First-principles data

At the the study of adsorption in HSE06+D4 (starting from r2SCAN's structures) level, the (001) surface of SrBe4O5 (C2) shows a fluorine adsorption energy E_ads at the HSE06-D4 level of 1.87 eV. At the r2SCAN+rVV10 level, CsAt (Pm-3m) shows a ρ_calc of 5.70 g/cm3 and an E_hull (compound itself excluded from the hull) of -288 meV per atom. According to PET-MAD, on structures that it relaxed and DFT didn't, Nb24As17S10(001) (Cm, No. 8) (remark: on the first side of (001), with the saddle 0.69 eV below the gas) has an activation energy for dissociative chemisorption of H2(g) (ML potential energies and geometries) of 0.00 eV. At the r²SCAN level, the (01-12) surface plane of indium aluminum oxide InAl3O6 (R3, No. 146) shows a surface energy of 1.69 J/m^2. According to r2SCAN (on a learned potential's structures, which DFT didn't relax again where its forces were small, with any size correction from that potential's own relaxations), Ba6Sc2Te3O18 (Immm, No. 71) (ion: Cu, by: interstitial, directions: 1) has a migration energy E_m of Cu_i along the easiest route of 3.11 eV. According to r2SCAN+rVV10, Li3Ga3SiTe4Se4(011) (P2, No. 3) has a surface energy of 0.50 J/m^2. At the r²SCAN level, the platinum lead silicide Pt6Pb2Si (P-62m, No. 189) shows a shear modulus of 17 GPa and a Young's modulus E of 48 GPa. At the a learned potential, on slabs that it relaxed and DFT didn't level, K3PO4 (P213, No. 198) shows an area-weighted surface energy of the Wulff shape (MLIP-relaxed slabs, no DFT relaxation) of 0.46 J/m^2, a percentage area of the dominant form in the equilibrium habit, from slabs optimised with a machine-learned interatomic potential and not DFT of 73 %, a Wulff shape flatness (MLIP-relaxed slabs, no DFT relaxation) of 1, an elongation of the Wulff construction from slabs optimized with a machine learning interatomic potential but not with DFT of 1 and an ECS sphericity from MLFF-relaxed slabs without DFT relaxation of 0.95.